Simulation summary

TiPt2S5Se [P3m1] by HSE06+D3(BJ) → theoretical widest band gap in the vicinity of the Fermi level 0.599 eV, theoretical HOMO-LUMO gap 0.599 eV
orthorhombic Nb13Ti3 [Amm2], Hf substitutional on Ti (next to 12 Nb and 2 Ti), substituted fraction x = 1/6 by r²SCAN+SOC → density of states within about 0.4 eV of the Fermi energy 1.397 states/eV per atom
tetragonal O6ScTaTi [P42nm], (100) face, t_film = 4.7 Å by DFT-PBEsol → EA 4.48 eV
monoclinic AgGeO5Ta [C2/c], neutral Ag vacancy defect, 32-atom simulation cell, with respect to the elemental phases by DFT-r2SCAN → ΔEf 0.96 eV
rhombohedral AlGaS3 [R32], Sb substitutional on S (site 1 of 2), substituted fraction x = 1/24 by DFT-HSE06 → theoretical widest band gap in the vicinity of the Fermi level 0.807 eV, theoretical HOMO-LUMO gap 0.807 eV, total spin moment ms of the cell 1 μ_B, largest atomic spin magnetic moment 0.261 μ_B
rhombohedral Ga3N2P [R3], neutral O interstitial defect, 24-atom simulation cell, with respect to the elemental phases by DFT-r2SCAN → ΔEf -0.59 eV
Co3Pd, (0001) film, about 8 Å thick, with Ni for the outermost Pd by DFT-PBEsol → net spin moment 1.43 μ_B/atom
tetragonal S4SnY5 [I4/m], (110) face, t_film = 12.5 Å by r²SCAN+D3(BJ)-ATM → density of states within about 0.2 eV of the Fermi energy 0.406 states/eV per atom
RbTl3I4 [Cmmm], neutral O interstitial, 32-atom cell by DFT-HSE06 → theoretical widest band gap in the vicinity of the Fermi level 2.812 eV, theoretical HOMO-LUMO gap 2.812 eV
rhombohedral FeHf2V3 [R-3m], neutral Hf vacancy defect, 24-atom simulation cell, with respect to the elemental phases by DFT-r2SCAN → ΔEf 5.11 eV
BaPt4B4 [I4/m], Al substituting for B, 1 in 12 by DFT-PBEsol → density of states within about 0.4 eV of the Fermi energy 0.255 states/eV per atom
cubic BiSr4Te3 [Pm-3m], neutral Te antisite on the Sr site (next to 2 Bi and 4 Te), 32-atom simulation cell, with respect to the elemental phases by r²SCAN+SOC → ΔEf 4.36 eV
LaTiNbO6 [C2] by PBEsol+DMFT → long-time d-shell moment in the paramagnet (maximum over sites) 0.031 μ_B, highest instantaneous on-site magnetic moment of the d electrons 1.170 μ_B
Si5C [P2/m], neutral Si vacancy (site 5 of 5), 48-atom cell, Si-rich by DFT-r2SCAN → ΔEf 1.51 eV
tetragonal AuMgZn2 [I4/mmm], (100) face, t_film = 6.0 Å by PET-MAD-S 1.6 (machine-learned potential) → γ_surf 1.13 J/m^2
Sn2STe [Pmc21], (010) surface, 13.8 Å film by DFT-HSE06 → EA 4.07 eV